{"formula": "SrMg2Au2", "sg": "I4/mmm", "xc": "DFT-r2SCAN", "states at the Fermi level per eV per atom of its element (Sr 4d)": 0.85, "states at the Fermi level per eV per atom of its element (Au 5d)": 0.048}
{"formula": "La2Ru2I", "sg": "No. 194", "xc": "r²SCAN+rVV10", "states at the Fermi level per eV per atom of its element (La 5d)": 0.26, "states at the Fermi level per eV per atom of its element (La 4f)": 0.030, "states at the Fermi level per eV per atom of its element (Ru 4d)": 0.43, "states at the Fermi level per eV per atom of its element (I 5p)": 0.012}
{"formula": "Bi2O2(BO3)", "sg": "No. 36", "xc": "DFT-r2SCAN", "states at the Fermi level per eV per atom of its element (Bi 6s)": 0.20, "states at the Fermi level per eV per atom of its element (Bi 6p)": 0.025, "states at the Fermi level per eV per atom of its element (B 2p)": 0.011, "states at the Fermi level per eV per atom of its element (O 2p)": 0.34}
{"formula": "MgHf", "sg": "No. 129", "xc": "DFT-r2SCAN", "states at the Fermi level per eV per atom of its element (Hf 5d)": 0.50}
{"formula": "Ba3Zn3Si2", "sg": "Cmcm", "xc": "DFT-r2SCAN", "states at the Fermi level per eV per atom of its element (Ba 5d)": 0.70, "states at the Fermi level per eV per atom of its element (Zn 3d)": 0.008, "states at the Fermi level per eV per atom of its element (Si 3p)": 0.37}
{"formula": "La3SbAsO", "sg": "No. 11", "xc": "r²SCAN+rVV10", "states at the Fermi level per eV per atom of its element (O 2p)": 0.038}
{"formula": "Zr2Ga2Al", "sg": "C2/m", "xc": "DFT-r2SCAN", "states at the Fermi level per eV per atom of its element (Zr 4d)": 0.79, "states at the Fermi level per eV per atom of its element (Ga 4s)": 0.010, "states at the Fermi level per eV per atom of its element (Ga 4p)": 0.13, "states at the Fermi level per eV per atom of its element (Al 3p)": 0.11}
{"formula": "MnCrO4", "sg": "No. 13", "xc": "r²SCAN+U", "states at the Fermi level per eV per atom of its element (Mn 3d)": 0.023, "states at the Fermi level per eV per atom of its element (Cr 3d)": 0.19, "states at the Fermi level per eV per atom of its element (O 2p)": 0.087}